DFT results

With r2SCAN, we obtain for Ni substituting for Ge (site 1 of 3) in La2Zn3AlGe4 (C222) (1 in 12) an a of 6.251 Å, a length of lattice vector b of 6.242 Å, a c lattice constant of 10.14 Å, an average distance from the dopant site to its 4 nearest neighbors of 2.434 Å and a change in average atomic volume of -2.235 %. Calculations on vanadium on the Si site in tetragonal silicon(IV) sulfide (No. 122) (1-in-8 replacement) with HSE06 yield an a of 5.589 Å, a c lattice constant of 8.843 Å, an average distance from the dopant site to its 4 nearest neighbors of 2.207 Å and a change in average atomic volume of 1.867 %. With r2SCAN, we obtain for CdHg₃Se₃Te (No. 160) an a of 8.863 Å and a c lattice constant of 10.88 Å. With PBEsol, we obtain for V3Co5 (Cmmm) an a of 6.845 Å, a length of lattice vector b of 7.213 Å, a c lattice constant of 3.531 Å, a crystal density of 8.524 g/cm3, a mean nearest-neighbour distance of 2.419 Å and a mean V–neighbor distance (12 nearest neighbors) of 2.503 Å. Calculations on Er on the Mo site in 2H-molybdenum(IV) sulfide (No. 194) (1-in-8 replacement) with rVV10 yield an a of 3.289 Å, a c lattice constant of 12.30 Å, an average distance from the dopant site to its 6 nearest neighbors of 2.601 Å and a change in average atomic volume of 3.594 %. Calculations on Cu on the Zn site (site 4 of 5) in Mg₃Zn₅S₅Se₃ (No. 6) (1-in-10 replacement) with r2SCAN yield an a of 6.840 Å, a length of lattice vector b of 3.932 Å, a c lattice constant of 12.97 Å, an average distance from the dopant site to its 4 nearest neighbors of 2.382 Å and a change in average atomic volume of -0.638 %. With r2SCAN, we obtain for Fe substituting for Cu in Ir4CuAl5 (P4/mmm) (1 in 4) an a of 2.964 Å, a c lattice constant of 15.11 Å, an average distance from the dopant site to its 8 nearest neighbors of 2.521 Å and a change in average atomic volume of -0.317 %. With r2SCAN, we obtain for Se on the As site (next to 4 In) in In₃AlP₃As (No. 160) (1-in-6 replacement) an a of 4.138 Å, a c lattice constant of 81.40 Å, an average distance from the dopant site to its 4 nearest neighbors of 2.706 Å and a change in average atomic volume of 0.487 %. Calculations on Au on the Pd site (site 3 of 3) in La₂Pd₄GaAs₃ (No. 21) (1-in-12 replacement) with r2SCAN yield an a of 6.127 Å, a length of lattice vector b of 6.149 Å, a c lattice constant of 10.44 Å, an average distance from the dopant site to its 5 nearest neighbors of 2.619 Å and a change in average atomic volume of 0.812 %. With HSE06, we obtain for GaLuO3 (Cmcm) an a of 3.049 Å, a length of lattice vector b of 9.746 Å, a c lattice constant of 7.081 Å, a crystal density of 9.238 g/cm3, a mean nearest-neighbour distance of 2.041 Å and a mean Ga–neighbor distance (6 nearest neighbors) of 2.019 Å. In experiments on GaLuO3 (phase not stated), the density is 8.8 g/cm³. With r2SCAN, we obtain for Nb on the Ti site in Ti₆Pt₇Al₁₆ (No. 225) (1-in-6 replacement) an a of 12.15 Å, an average distance from the dopant site to its 16 nearest neighbors of 3.045 Å and a change in average atomic volume of -0.112 %. Calculations on Cu on the Pd site in SrPdGe₃ (No. 107) (1-in-5 replacement) with r2SCAN yield an a of 4.492 Å, a c lattice constant of 10.18 Å, an average distance from the dopant site to its 5 nearest neighbors of 2.473 Å and a change in average atomic volume of -0.663 %. With r2SCAN, we obtain for In4Sb3Se (I-42m) an a of 6.570 Å and a c lattice constant of 13.01 Å. Calculations on TiWMoAl (No. 216) with r2SCAN yield an a of 6.288 Å, a crystal density of 9.473 g/cm3, a mean nearest-neighbour distance of 2.723 Å and a shortest interatomic distance of 2.723 Å. With r2SCAN+D3(BJ), we obtain for Te on the Se site (3-fold site) in Sb₈Se₃ (No. 12) (1-in-9 replacement) an a of 7.287 Å, a length of lattice vector b of 4.213 Å, a c lattice constant of 21.29 Å, an average distance from the dopant site to its 3 nearest neighbors of 3.008 Å and a change in average atomic volume of 1.110 %. Calculations on Pb on the P site in a sheet of LiAlP₂S₆ (1-in-8 replacement) with PBEsol yield an a of 6.836 Å, a length of lattice vector b of 10.42 Å, a geometric thickness (center to center of the outermost atoms) of 3.408 Å, an average distance from the dopant site to its 4 nearest neighbors of 2.503 Å and a relative change in area per atom of 2.623 %. With r2SCAN, we obtain for Au on the Zn site in Ca₂Zn₃Al (No. 194) (1-in-18 replacement) an a of 5.609 Å, a c lattice constant of 8.753 Å, an average distance from the dopant site to its 12 nearest neighbors of 3.005 Å and a change in average atomic volume of 0.040 %. With r2SCAN, we obtain for NbW2MoCo8 (P-4m2) an a of 4.732 Å and a c lattice constant of 6.705 Å. Calculations on In on the Nb site (site 1 of 2) in monoclinic Nb₆C₅ (1-in-18 replacement) with r2SCAN yield an a of 5.498 Å, a length of lattice vector b of 9.510 Å, a c lattice constant of 5.491 Å, an average distance from the dopant site to its 5 nearest neighbors of 2.384 Å and a change in average atomic volume of 0.857 %. Calculations on Y₅Ir₂Sb (No. 140) with r2SCAN yield an a of 7.767 Å and a c lattice constant of 13.45 Å. With HSE06, we obtain for N on the O site in BaBe₂ZnB₂O₆F₂ (No. 147) (5.56% N-doped) an a of 4.592 Å, a c lattice constant of 7.832 Å, a d_avg (doped site to nearest atom) of 1.447 Å and a change in average atomic volume of 0.826 %. With r2SCAN, we obtain for Ba₂Cu₂Cd₂S₅ (No. 12) an a of 14.72 Å, a length of lattice vector b of 4.102 Å and a c lattice constant of 9.206 Å. Calculations on Ni on the Ir site in BaIrO₅ (No. 2) (1-in-4 replacement) with r2SCAN yield an a of 4.831 Å, a length of lattice vector b of 5.924 Å, a c lattice constant of 6.894 Å, an average distance from the dopant site to its 6 nearest neighbors of 1.829 Å and a change in average atomic volume of -0.987 %. With r2SCAN, we obtain for In substituting for Sn (next to 2 Si and 2 Sn) in Sn3Ge8Si (Pmm2) (1 in 12) an a of 4.095 Å, a length of lattice vector b of 4.173 Å, a c lattice constant of 17.87 Å, an average distance from the dopant site to its 4 nearest neighbors of 2.666 Å and a change in average atomic volume of -0.142 %.